First-principles data

1. PPdRb₃ (No. 63): r2SCAN+rVV10 net spin moment 0.09 Bohr magnetons per atom
2. BaGe₄Sn (No. 191): r2SCAN net spin moment 0.00 Bohr magnetons per atom
3. GaO₆SbSr₂ (No. 148): HSE06 net spin moment 0.00 Bohr magnetons per atom
4. orthorhombic thallous bromide: rev-vdW-DF2 net spin moment 0.00 Bohr magnetons per atom
5. AuNaSe (No. 51): r2SCAN net spin moment 0.00 Bohr magnetons per atom
6. LiInGeS4 (I-4): r2SCAN+rVV10 net spin moment 0.00 Bohr magnetons per atom
7. CuNaO (No. 139): r2SCAN net spin moment 0.00 Bohr magnetons per atom
8. Mo₂O₇Tl₂ (No. 15): r2SCAN+rVV10 net spin moment 0.00 Bohr magnetons per atom